Computed values

With r²SCAN, we obtain for the neutral point defect V_La in LaRhSn3 (I4mm) (25-site supercell, all Δμ = 0 relative to the elemental phases) a formation energy of 3.49 eV.
Calculations on the neutral point defect Ni_Nb in Nb2NiSi2 (Immm) (35-site supercell, all Δμ = 0 relative to the elemental phases) with SevenNet-l3i5 (machine-learned potential) yield a formation energy of 1.36 eV.
With r²SCAN, we obtain for the point defect P_As (site 6 of 6) in AlAs6In6Sb (R3m) (16.7% P-doped) a cell parameter a of 4.297 Å, a lattice parameter c of 74.04 Å, an average distance from the impurity site to the 4 nearest atoms of 2.594 Å and a relative change in mean atomic volume of -1.437 %.
Calculations on CoRhAs2 (Pmn21) with PET-OMat-S (machine-learned potential) yield a V/N of 14.8 Å3/atom.
Calculations on the point defect Mn_Cr (site 2 of 3) in C6Cr3Mo2W (P3m1) (8.33% Mn-doped) with PBEsol yield a density of states N(E) averaged over approximately E_F ± 0.4 eV of 0.283 states/eV per atom.
Calculations on the neutral point defect V_O (site 2 of 2) in barium bismuthate (R3) (30-atom simulation cell) with r²SCAN yield a computed widest band gap in the vicinity of the Fermi level of 1.752 eV and a computed E_gap (HOMO-LUMO) of 1.752 eV.
With PBEsol+SOC, we obtain for HfMoO4(100) surface (Cmmm) (6.7-Å-thick slab) (remark: doubtful: it includes the strain energy of another functional's geometry) a surface energy σ of 1.04 J/m^2.
Calculations on the point defect Ca_Mg (10-fold site) in Al4BaMg8 (I4/mmm) (1 out of 32) with r²SCAN+SOC (remark: doubtful: it includes the strain energy of another functional's geometry) yield a substitution energy E_sub of 0.33 eV.